Computed values

[one-shot HSE06 on r2SCAN+rVV10 orbitals and geometries] a free-standing (001) film of 8 cation layers cut from tetragonal (P42/nmc) ZrO2, indexed on a 3.6 × 3.6 × 5.2 Å cell, bare (remark: not checked against measurements): surface energy per unit area (mean of both faces) = 1.27 J/m², ΔE vs. bulk monoclinic (P21/c) = 352.8 meV per cation, ΔE_bulk of the parent phase relative to the m-phase (P21/c) = 96.6 meV per cation
[r2SCAN on r2SCAN+rVV10 geometries] free-standing HfO2 slab (parent phase: polar orthorhombic Pca21, orientation: (100), cation layers: 6), polar axis c, bare (remark: not checked against measurements): surface energy per unit area (mean of both faces) = 1.70 J/m², ΔE vs. bulk monoclinic (P21/c) = 508.9 meV per cation, ΔE_bulk of the parent phase relative to the m-phase (P21/c) = 61.7 meV per cation, absolute electrostatic potential energy difference between the vacuum regions on either side of the slab = 0.00 eV
[PBEsol on r2SCAN+rVV10 geometries] free-standing Hf0.5Zr0.5O2 slab (parent phase: polar orthorhombic Pca21, orientation: (010), cation layers: 8), polar axis c, Hf and Zr in alternate planes, in-plane lattice relaxed, with areas as cut, bare (remark: not checked against measurements): surface energy per unit area (mean of both faces) = 1.79 J/m², ΔE vs. bulk monoclinic (P21/c) = 427.2 meV per cation, ΔE_bulk of the parent phase relative to the m-phase (P21/c) = 55.2 meV per cation, absolute electrostatic potential energy difference between the vacuum regions on either side of the slab = 0.00 eV
[rev-vdW-DF2] copper dialuminide(101) slab (I4/mcm), outer planes as cut: Cu/Al/Al/Cu at depths of 0.0/0.3/1.5/1.9 Å, axes: 6.0 × 6.0 × 4.9 Å (remark: not checked against measurements): surface energy per unit area (at mid-range chemical potentials) = 1.70 J/m², surface energy per unit area (Al-poor limit) = 1.68 J/m², surface energy per unit area (Al-rich limit) = 1.72 J/m²
[HSE06 on r2SCAN+rVV10 geometries] free-standing (112)-oriented anatase TiO2 film (I41/amd, 8 cation layers thick), bare (remark: not checked against measurements): surface energy per unit area (mean of both faces) = 0.87 J/m², absolute electrostatic potential energy difference between the vacuum regions on either side of the slab = 0.03 eV
[PBEsol on r2SCAN+rVV10 geometries] free-standing rock-salt (Fm-3m) GaN(110) slab with 10 cation layers, bare (remark: not checked against measurements; it may have no barrier to the lower form; only metastable): surface energy per unit area (mean of both faces) = 1.92 J/m², E_rel (ref. bulk WZ, P63mc) = 1174.8 meV per cation, absolute electrostatic potential energy difference between the vacuum regions on either side of the slab = 0.00 eV
[one-shot HSE06 on r2SCAN+rVV10 orbitals and geometries] freestanding (11-20)-oriented film of wurtzite ZnO (P63mc, 10 cation layers thick), with 1 HF taken up on each face per 29 Å² cell (remark: not checked against measurements): surface energy per unit area (mean of both faces, relative to the crystal and free HF at 0 K) = 0.34 J/m², E − E(bulk P63mc wurtzite + free HF) at 0 K = 62.0 meV per cation, adsorption energy per HF relative to the bare film (negative if favorable) = -1.268 eV
[LDA on rescaled PBEsol geometries] WSi2, (1 1 -1) surface, C11b structure, unreconstructed, vicinal to (110), second lowest-energy edge termination in PBEsol at midway chemical potentials, whose least coordinated atom is Si with 5 neighbours, stoichiometric (remark: not checked against measurements): surface energy per unit area = 2.78 J/m²
[RPBE//rev-vdW-DF2] zirconium trialuminide(101) slab (I4/mmm), outer planes as cut: Al/Al/Al/Al at depths of 0.0/0.5/1.0/1.5 Å, number 2 by rising energy of 2 such terminations, which differ deeper down, axes: 4.0 × 4.0 × 17.3 Å (remark: not checked against measurements): surface energy per unit area (at mid-range chemical potentials) = 1.53 J/m²
[r2SCAN+rVV10] a free-standing (001) film of 9 cation layers cut from rutile (P42/mnm) GeO2, bare (remark: not checked against measurements): surface energy per unit area (mean of both faces) = 2.58 J/m², excess energy over the rutile-type (P42/mnm) bulk crystal = 694.6 meV per cation, absolute electrostatic potential energy difference between the vacuum regions on either side of the slab = 0.00 eV
[LDA on r2SCAN+rVV10 geometries] β-Ga2O3(100) slab in vacuum (6 cation layers, bulk space group C2/m), indexed on a 12.2 × 3.0 × 5.8 Å cell, 2×1 cell, with 1 H2O taken up on each face per 35 Å² cell (remark: the same calculation in r2SCAN+rVV10 missed its lab check): surface energy per unit area (mean of both faces, relative to the crystal and free H2O at 0 K) = 0.35 J/m², adsorption energy per H2O relative to the bare film (negative if favorable) = -0.940 eV
[r2SCAN on r2SCAN+rVV10 geometries] free-standing α-Al2O3 in the corundum structure (R-3c, (11-20) slab, thickness = 6 cation layers), indexed on a 4.8 × 4.8 × 13.0 Å cell, with 2 NH3 taken up on each face per 36 Å² cell (remark: not checked against measurements): surface energy per unit area (mean of both faces, relative to the crystal and free NH3 at 0 K) = 0.87 J/m², energy with respect to the bulk α phase (corundum, R-3c) and gas-phase NH3 at 0 K = 160.5 meV per cation, adsorption energy per NH3 relative to the bare film (negative if favorable) = -1.578 eV